DFT results

According to PBEsol, Zn2GeSiSb4 (space group I-42m) (remark: without LO-TO splitting) has a top optical phonon of 335 cm-1.

According to r2SCAN, BaCu2S2 (space group I41/amd) (ε_biax = -1% in the (001) plane) (remark: without LO-TO splitting) has a top optical phonon of 392 cm-1.

At the TASK level, Zr2SnS6 (space group C2/m) shows a calculated smallest direct gap of 1.937 eV.

According to rSCAN, TaNb3Ni4Ga4 (space group P-43m) (remark: doubtful: the gap is so narrow that the bands may be inverted) has a hole mass (harmonic mean over directions) of 0.186 m_e.

At the HSE06 level, Ca2Co3Pt (space group R-3m) shows an energy of formation of -0.32 eV/atom.

According to r2SCAN+D3(BJ)-ATM, CaMg2H6 (space group P4/mmm) (remark: without LO-TO splitting) has a top optical phonon of 1804 cm-1.

According to r2SCAN, Ta2NbIrNi2 (space group I4mm) has an energy of formation of -0.27 eV/atom.

According to rMS-RPBEl, Sr2AuP (space group Fm-3m) has a hole mass (harmonic mean over directions) of 0.186 m_e.

According to LDA, Cd2Zn2S3Se (space group Cmm2) (under uniaxial strain of +1.2% in the [010] direction) has a volume of 22.2 Å³/atom.

According to r2SCAN, HgGa2PbBr4 (space group C2/m) has a density of 5.772 g/cm³, a mean distance to the nearest neighbour of 2.992 Å, a lattice constant a of 13.16 Å, a lattice constant b of 4.352 Å, a lattice constant c of 9.339 Å and a β of the conventional cell of 111.2 °.

According to SevenNet-l3i5 (machine-learned potential), VFe4AlSi2 (space group R-3m) has a lowest optical phonon at the zone centre (negative if imaginary) of 141.1 cm⁻¹.

According to r2SCAN, CoNi4Al5 (space group P4/mmm) has a calculated band gap of 0.00 eV.